| compound | symmetry | system | method | remark | result |
|---|---|---|---|---|---|
| Si–C bond cleavage in the SiC or SiCO cluster model Si(OH)3-CH2SiH3 by OH⁻ in aqueous solution | - | 2 extra explicit H2O, [etchant] = 1 M, associative pathway | DLPNO-CCSD(T)/CBS//B3LYP-D4 plus ωB97M-V/SMD solvation | this method missed its lab check | ΔG of the reactant complex vs. separated reactants (25 °C) -18.2 kJ mol⁻¹; relative Gibbs energy of TS1 (Si-O formation, 25 °C, separated reactants taken as zero) 42.4 kJ mol⁻¹; ΔG(INT) vs. separated reactants (adduct, 25 °C) 17.9 kJ mol⁻¹; Gibbs free energy of TS2 (Si–C bond cleavage with H transfer) relative to the separated reactants at 25 °C 79.1 kJ mol⁻¹; ΔG(separated reactants → product complex) at 25 °C -92.7 kJ mol⁻¹ |
| Cu | Fm-3m, no. 225 | interstitial O paired with Cl substituting for Cu, pair at 3.02 Å in a cell of 108 lattice sites, no bridging host atoms, 6 Cu in the first shell of O | r2SCAN | - | relaxation volume difference ΔΩ_rel (pair minus sum of isolated defects) -0.1 Å³; largest shift in position of any host atom 0.29 angstrom; Bader charge on Cl -0.60 e; minimum Cl-Cu distance 2.48 angstrom; Cl off-site displacement 0.18 angstrom; Bader charge on O -1.14 e |
| the gas-phase dissociative electron attachment e⁻ + In(OEt)3 → In(OEt)2 + OEt⁻ | - | - | PBE0-D3(BJ)//ωB97X-D3(BJ) | not checked against measurements | reaction threshold energy from thermochemistry at 0 K 1.21 eV |
| gas-phase dissociation InMePh → InPh + CH3 | - | - | B2GP-PLYP-D3(BJ)//ωB97X-D3(BJ) | not checked against measurements | bond dissociation energy (BDE) at 0 K 0.94 eV |
| the reaction Nb(cyclo[CCHCHCHCH])(CO)4* → Nb(CO)4* + cyclo[CCHCHCHCH]* on Si-terminated NbSi2(10-12) | - | - | harmonic transition-state theory on r2SCAN+rVV10//rev-vdW-DF2 | the same calculation in rev-vdW-DF2 missed its lab check on barriers; the surface itself rearranges | log10 of the forward rate coefficient in s⁻¹ at 200 °C 3.2; log10 of the forward rate coefficient in s⁻¹ at 300 °C 5.4; log10 of the forward rate coefficient in s⁻¹ at 400 °C 6.9; log10 of the backward rate constant in site⁻¹ s⁻¹ at 300 °C and unit coverages -4.1 |
| Langmuir–Hinshelwood step cyclo[C(CHC)CHCHCHCHCH](a) + O(a) → cyclo[C(CHC)CHCCHCHCH](a) + OH(a) over Ru(10-11) | - | - | optB88-vdW//rev-vdW-DF2 | the same calculation in rev-vdW-DF2 missed its lab check; close to its periodic image, so may depend on the cell's size | activation energy E_a (reference: reactants adsorbed separately) 1.90 eV |
| Ce-doped tetragonal Hf0.5Zr0.5O2 (P42/nmc) with 12.5% of the cation sites substituted | - | epitaxially strained to the (111) plane of the polar phase at +2% biaxial strain, in its own lowest-energy orientation, single Hf14Zr14Ce4O64 SQS | LDA | not checked against measurements; the tetragonal cell is distorted, and is tetragonal only on average | average ion-clamped dielectric constant ε_∞ 5.68 |
| dissociation of adsorbed SiHI2 into adsorbed SiI2 and an adsorbed H atom on Si-terminated MnP-type RhSi(011) (axes b < a < c) | - | - | harmonic transition-state theory on r2SCAN+rVV10//rev-vdW-DF2 | the same calculation in rev-vdW-DF2 missed its lab check on barriers | log10 of the forward rate coefficient in s⁻¹ at 200 °C 9.5; log10 of the forward rate coefficient in s⁻¹ at 300 °C 10.2; log10 of the forward rate coefficient in s⁻¹ at 400 °C 10.7; log10 of the backward rate constant in site⁻¹ s⁻¹ at 300 °C and unit coverages 8.6 |
| InGaZnO4 in the amorphous phase | - | O atom (neighbours Ga at 1.85 Å (which has 4 O), In at 2.12 Å (5 O), In at 2.15 Å (5 O); 3.63 Å from the defect) at an O vacancy holding two H (charge 0; as two H on metals; the missing O was bonded to 3 In and 1 Ga; nearest metals Ga at 1.7 Å, In at 2.1 Å, In at 2.3 Å, In at 2.6 Å and Zn at 3.4 Å) | r2SCAN | not checked against measurements; a learned potential made the glass; with the core hole its sign may differ | ΔE_B(O 1s, initial state) with respect to the pristine-film O average -0.06 eV; O 1s BE shift (initial state only, same atom, defective minus pristine) -0.51 eV |
| CH3I/RuAl(100) (Al-terminated) | - | - | detailed balance with unit sticking on r2SCAN+rVV10//rev-vdW-DF2 | the same calculation in rev-vdW-DF2 missed its lab check on binding energies | log10(k_d/s⁻¹) for desorption at 200 °C 9.8; log10(k_d/s⁻¹) for desorption at 300 °C 10.6; log10(k_d/s⁻¹) for desorption at 400 °C 11.1 |
| free pair of neutral arsenic and bromine atoms | - | lowest-lying state found, unrestricted orbitals | scalar-relativistic r2SCAN | - | S² expectation value at an internuclear distance of 0.6 Å 6.01; S² expectation value at an internuclear distance of 0.7 Å 2.02; S² expectation value at an internuclear distance of 0.8 Å 2.01; S² expectation value at an internuclear distance of 0.9 Å 2.01; S² expectation value at an internuclear distance of 1 Å 2.01; S² expectation value at an internuclear distance of 1.1 Å 2.01 |
| gaseous Ni(triaz)2 | - | triaz: 1,3-diisopropyltriazenido | PBE0-D3(BJ) | a ground state's spin is unsure | shortest Ni-N distance, centre to ligand 1.892 angstrom; longest Ni-N bond length, centre to ligand 1.924 angstrom; IAO partial charge of the central Ni atom 0.83 e; Bader charge of the central Ni atom 0.98 e |